## InGa4PAs4 in Imm2, (100) surface, 8.1 Å film
GGA-PBEsol results
calculated minimum vertical band gap: 0.998 eV

## RuCuZn₂ in R3̄m, No. 166
SevenNet-l3i5 (machine-learned potential) results
elastic stiffness constant C44: 29.61 GPa
ν_VRH: 0.383
longitudinal sound velocity vl (polycrystalline): 4.757 km s⁻¹
transverse sound velocity vt of the polycrystalline aggregate: 2.068 km s⁻¹
Debye temperature ΘD from the average sound velocity: 289.8 K

## Ga₃TeSeS, Al at the Ga position (next to 1 Ga, 1 S and 2 Te) in a sheet, 8.33% Al
HISS results
remark: doubtful: the k-mesh, or the interpolation on it, may be too coarse
ionization energy: 6.04 eV

## Sc3CoCu2 in Cmmm, W substituting for Sc (8-fold site), 16.7% W
MN15-L results
N(E) within ~0.4 eV of EF: 0.601 states/eV per atom
spin polarization around the Fermi energy: -15.55 %
total spin magnetic moment of the cell: 0.973 μB
largest atomic spin magnetic moment: 1.688 μB

## La₃V₂N₆ (101) surface in I4/mmm, No. 139, 3.8 Å film
HSE results
remark: doubtful: it includes the strain energy of another functional's geometry
specific surface energy: 1.17 J/m2

## Fe₆BSi₂ in P31m, No. 157, neutral Si-on-Fe antisite defect (14-fold site), 27-atom cell, from the pure elements
MACE-MPA-0 (machine-learned potential) results
defect formation energy: 0.27 eV

## Y6PdIn2 in P-62m
rev-vdW-DF2 results
N(E) within ~0.4 eV of EF: 1.406 states/eV per atom

## ZrAu₃ in Pmmn, No. 59, neutral vacant Au site (site 1 of 2), 32-atom cell, Zr-rich
PET-OMAD-S (machine-learned potential) results
defect formation energy: 0.74 eV